First-principles data

LiSc in #123 / DFT (LDA) / mean density of states in a window of roughly ±0.4 eV centred on E_F: 1.152 states/eV per atom
PtSSe in P3m1, Bi substituting for Se (site 2 of 5), 20% Bi / DFT-PBEsol / mean density of states in a window of roughly ±0.4 eV centred on E_F: 0.266 states/eV per atom
NbP in #187, Cr dopant on a Nb site, under +1.5% of biaxial strain in the (0001) plane, 12.5% Cr / DFT-PBEsol / mean density of states in a window of roughly ±0.4 eV centred on E_F: 0.369 states/eV per atom
CeIr2Si2 in P4/nmm, neutral Si vacancy (5-fold site), 30-atom cell / DFT-r2SCAN / mean density of states in a window of roughly ±0.4 eV centred on E_F: 0.834 states/eV per atom / spin polarisation in the vicinity of the Fermi level: 37.03 % / highest spin magnetic moment among all atomic sites: 0.639 Bohr magnetons
TaSnSe4 in #164, As dopant on a Se site (next to 3 Ta), 25% As / optB88-vdW / mean density of states in a window of roughly ±0.4 eV centred on E_F: 0.294 states/eV per atom
Ti4CdAlC2 in #187, neutral vacancy on the Cd sublattice, 32-atom cell / DFT-PBE / mean density of states in a window of roughly ±0.4 eV centred on E_F: 0.547 states/eV per atom
Ta2Nb2AsP3 in Cm, Mo substituting for Ta (site 2 of 4), 12.5% Mo / DFT-r2SCAN / mean density of states in a window of roughly ±0.4 eV centred on E_F: 0.219 states/eV per atom
LaAuSb2 in #129, Y dopant on a La site, 12.5% Y / DFT (LDA) / mean density of states in a window of roughly ±0.4 eV centred on E_F: 0.306 states/eV per atom
CrMoN2 in Pmm2 / PW91 (remark: doubtful) / mean density of states in a window of roughly ±0.4 eV centred on E_F: 0.672 states/eV per atom
Ta3Nb in #225, neutral Ta on the Nb site, 32-atom cell / DFT (LDA) / mean density of states in a window of roughly ±0.4 eV centred on E_F: 1.279 states/eV per atom
MoTe2 in P21/m / PBE+D3(BJ) / mean density of states in a window of roughly ±0.4 eV centred on E_F: 0.368 states/eV per atom
V3IrO8 in #10 / DFT (LDA) / mean density of states in a window of roughly ±0.4 eV centred on E_F: 0.584 states/eV per atom / spin polarisation in the vicinity of the Fermi level: 36.21 % / highest spin magnetic moment among all atomic sites: 0.614 Bohr magnetons
Ga4N3P in P3m1, Ge substituting for P, 1 in 4 / DFT-PBEsol (remark: doubtful) / mean density of states in a window of roughly ±0.4 eV centred on E_F: 0.081 states/eV per atom
Ti2NbCAs2 in #156 / DFT-PBE / mean density of states in a window of roughly ±0.4 eV centred on E_F: 0.598 states/eV per atom
Ta2NbC3 in #164, neutral vacancy on the C sublattice (next to 6 Ta), 24-atom cell / DFT-PBEsol / mean density of states in a window of roughly ±0.4 eV centred on E_F: 0.359 states/eV per atom
Hf4TiN5 in R-3m / rSCAN / mean density of states in a window of roughly ±0.4 eV centred on E_F: 0.322 states/eV per atom